crystal & case & method & remark & result \\
\hline
hcp erbium(10$\bar{1}$0)/monoclinic cobalt monogermanide (001) & - & r2SCAN+rVV10 & - & work of separation 4.06 J m⁻²; shortest film–substrate distance 2.51 Å; contact potential across the interface -0.48 eV \\
zinc selenide (001)/PtCoO$_{2}$ interface & - & r²SCAN & - & interface energy -1.45 J m⁻² \\
titanium disilicide (111) (Fddd)/cubic lanthanum oxide (110) & - & r2SCAN+rVV10 & - & shortest film–substrate distance 1.68 Å; interface dipole potential step ΔV 2.52 eV \\
film of crystalline Ta$_{3}$WC$_{4}$ on hafnium silicate & - & r²SCAN & a learned potential made the glass & work function of the separated electrode 3.733 eV; unrelaxed work of adhesion 1.283 J m⁻² \\
film of Al$_{3}$Ru on hafnium oxide & - & r²SCAN & a learned potential made the glass & work function of the separated electrode 4.092 eV; unrelaxed work of adhesion 1.912 J m⁻² \\
Fm-3m MgO(100) on P63/mmc YSF(10-10) & - & r2SCAN+rVV10 & - & work of separation 0.47 J m⁻²; shortest film–substrate distance 2.11 Å; interface dipole potential step ΔV -0.58 eV \\
silicon(110)/Re$_{3}$B interface & - & r²SCAN & - & interface energy 1.15 J m⁻² \\
titanium nitride (001) deposited on wurtzite-type gallium nitride (11$\bar{2}$0) & - & r2SCAN+rVV10 & this method failed its lab check & work of separation 1.26 J m⁻²; W$_{ad}$ (capped at 2γ_metal) 1.26 J m⁻²; wetting angle 107 deg \\
trigonal Ti$_{3}$O(0001)/trigonal tin diselenide (0001) & - & r2SCAN+rVV10 & this method failed a lab check: work of separation & work of separation 3.78 J m⁻² \\
tetragonal Ga$_{2}$AsP(112) [zincblende (110)]/cubic SiGe(110) interface, fit 2 & - & r2SCAN+rVV10 & not checked against measurements & E$_{v}$(Ga$_{2}$AsP) - E$_{v}$(SiGe) -0.48 eV; E$_{c}$(Ga$_{2}$AsP) - E$_{c}$(SiGe) 0.23 eV \\
Sn substituting for Si at the C49-TiSi$_{2}$(131)/Si(111) interface & 1.3×10¹⁴ per cm² & r²SCAN & a nearly equal site gives another shift; an idealized interface; this method failed its lab check & substitutional impurity energy in the bulk of the silicon, referenced to the principal interfacial site 0.38 eV; relative energy ΔE (Si site, Si atomic layer 6, main interface site = 0) 0.34 eV; E$_{rel}$ (substitutional, Si atomic layer 3, main interface site = 0) 0.14 eV; energy at the substitutional site in the second Si atomic layer relative to the main interface site 0.00 eV; relative energy when substituting for Si in the first Si atomic layer (main interface site = 0) 0.02 eV; E(X_Si, first atomic layer of C49-TiSi$_{2}$) − E(X, main interface site) 0.04 eV \\
orthorhombic germanium monosulfide (001)/tetragonal RuIn$_{3}$(101) & - & r2SCAN+rVV10 & - & work of separation 1.18 J m⁻²; shortest film–substrate distance 2.28 Å; interface dipole potential step ΔV -0.07 eV \\